MnPd4Pt in Cmmm, #65 by DFT (r2SCAN) (remark: metallic, and in good metals electrons carry most of the heat) => bulk over shear modulus 2.65, longitudinal sound speed 4.68 km/s, transverse sound speed 2.35 km/s, mean sound speed 2.63 km/s, Debye temperature 318 K, minimum lattice thermal conductivity 0.86 W/(m K)
C8H9N3O2 in P-1, #2 by r²SCAN+rVV10 => bulk over shear modulus 2.40, longitudinal sound speed 3.79 km/s, transverse sound speed 1.96 km/s, mean sound speed 2.20 km/s, Debye temperature 318 K, minimum lattice thermal conductivity 1.0 W/(m K)
CaCoGe2Pt in I-4m2, #119 by DFT (r2SCAN) => formation energy -0.62 eV/atom
C10H10CoI in Cmcm, #63 by r²SCAN+rVV10 => mean Bader basin volume (Co) 9.9 Å³, mean Bader basin volume (C) 10.8 Å³, mean Bader basin volume (H) 6.3 Å³, mean Bader basin volume (I) 55.5 Å³
SrLaGa3O7 in Cmm2 by hybrid DFT (HSE06) => calculated least direct gap 5.04 eV, calculated band gap with spin-orbit coupling 5.04 eV
KRh2Se4 in P2/m, #10 by r²SCAN+rVV10 => resistivity times mean free path along worst axis 94.8 ×10⁻¹⁶ Ω m²
Y5In3 in I4/mcm by DFT (r2SCAN) => nearest neighbours (In–In) 3.08 Å, nearest neighbours (Y–Y) 3.08 Å, nearest neighbours (Y–In) 3.16 Å
C18H10N4 in C2/c, #15 by r²SCAN+rVV10 => distance to the next valence band 0.24 eV
BiLa3Na4S8 in R-3m, #166 by hybrid DFT (HSE06) => calculated band gap 3.18 eV
FrFe2Se3 in Cmcm by r²SCAN+rVV10 => mean Bader charge (Fr) 0.82 e, mean Bader charge (Fe) 0.86 e, mean Bader charge (Se) -0.85 e
Zn3Al2SeS5 in R3 by DFT (r2SCAN) => volume 21.2 Å³/atom
ordered Ba0.5Sr0.5Sn3 in P-6m2, #187 by DFT (r2SCAN) => reflectance (450 nm) 63 %, reflectance (550 nm) 61 %, reflectance (633 nm) 64 %, reflectance (650 nm) 64 %
SrCaAg4In2 in R-3m by DFT (r2SCAN) => colour CIELAB (L*) 84, colour CIELAB (a*) -3, colour CIELAB (b*) 18, colour CIELAB (C*) 18
Na3Pu3S8V in R-3m, #166 by DFT (r2SCAN) => states at the Fermi level per eV per atom of its element (Pu 6d) 0.035, states at the Fermi level per eV per atom of its element (Pu 5f) 2.36, states at the Fermi level per eV per atom of its element (V 3d) 0.14, states at the Fermi level per eV per atom of its element (S 3p) 0.024
CuFe2Rh3 in P-3m1, #164 by DFT (r2SCAN) => magnetisation 1.39 T, spin polarisation at Fermi level -63 %
Pt5Zn in C2/m, #12 by DFT (r2SCAN) => formation energy -0.25 eV/atom
Sn3Sr5 in I4/mcm, #140 by DFT (r2SCAN) => permittivity at 633 nm (ε1) 17, permittivity at 633 nm (ε2) 21
BaCa4Au2 in P21/m by DFT (r2SCAN) => states at the Fermi level 0.87 per eV per atom
Fe3O24P6Sb2Ti in P1, #1 by r²SCAN+U => mean Bader charge (Fe) 1.89 e, mean Bader charge (Ti) 2.52 e, mean Bader charge (Sb) 2.11 e, mean Bader charge (P) 3.89 e, mean Bader charge (O) -1.49 e
Ag3Br2F6Ir in C2/m, #12 by hybrid DFT (HSE06) => sizes of the largest moments within atomic spheres (Ir) 0.84 μB, sizes of the largest moments within atomic spheres (F) 0.13 μB
AuCa2Pt in Amm2, #38 by DFT (r2SCAN) => unscreened plasma energy of free electrons 4.53 eV, least unscreened plasma energy over polarisations 3.59 eV, lowest plasmon 1.26 eV, width of clear window above plasmon 0.00 eV, sunlight absorbed by an opaque piece 49 %, daylight through a 10 nm film 29 %
C8H6N2O in P2_1/c, #14 by r²SCAN+rVV10 => nearest neighbours (H–N) 1.03 Å, nearest neighbours (C–H) 1.08 Å, nearest neighbours (C–O) 1.24 Å, nearest neighbours (C–N) 1.30 Å, nearest neighbours (C–C) 1.38 Å
Ga2Ni6Sm3 in Im-3m, #229 by DFT (r2SCAN) => electrons outside the atoms per formula unit 0.05
ZrCo6Si4 in P-6m2 by DFT (r2SCAN) => states at the Fermi level 0.44 per eV per atom
AlMoO4 in Cmmm, #65 by r²SCAN+U => elastic constant (C11) 624 GPa, elastic constant (C12) 49.6 GPa, elastic constant (C13) 103 GPa, elastic constant (C22) 445 GPa, elastic constant (C23) 235 GPa, elastic constant (C33) 369 GPa
Br7SbTl4 in C2/m, #12 by r²SCAN+rVV10 => electrons per atom (filled shells, Tl 6s) 2.0, band centre from the valence band top (filled shells, Tl 6s) -4.10 eV, electrons per atom (filled shells, Tl 6p) 0.8, electrons per atom (filled shells, Sb 5s) 1.9, band centre from the valence band top (filled shells, Sb 5s) -7.98 eV, electrons per atom (filled shells, Sb 5p) 2.2
Ba3In3PtSn2 in P-62m, #189 by DFT (r2SCAN) => interband ε2 (3 eV) 11, interband ε2 (5 eV) 5.4
BaNiSi2 in Pmmn, #59 by DFT (r2SCAN) => quadrupole coupling size (Ni) 3.90 MHz, highest NQR line (Ni) 1.95 MHz, field gradient Vzz (Si) 0.85 ×10²¹ V/m², field gradient's asymmetry (Si) 0.05
Ir3MnSi4Y2 in P-4m2, #115 by r²SCAN with spin–orbit coupling => magnetic anisotropy constant 0.62 MJ/m³, magnetic anisotropy energy 0.65 meV per magnetic atom
I2O4Sr3Te in Amm2, #38 by DFT (r2SCAN) => electron mass (along b) 0.66 m_e, electron mass (along a) 0.67 m_e, electron mass (along c) 24 m_e
La4Sb2Si in I-42d, #122 by r²SCAN+rVV10 => plasma frequency 1.71 eV, rms Fermi velocity 1.90 ×10⁵ m/s, resistivity times mean free path 35.0 ×10⁻¹⁶ Ω m², lowest plasma frequency 1.38 eV, highest plasma frequency 1.85 eV, resistivity times mean free path along best axis 29.8 ×10⁻¹⁶ Ω m²
Ba2AgIn4Ga3 in P-4m2 by DFT (r2SCAN) => interband ε2 (0.5 eV) 66, interband ε2 (0.75 eV) 31, interband ε2 (1 eV) 26, interband ε2 (1.25 eV) 22, interband ε2 (1.5 eV) 25, interband ε2 (2 eV) 23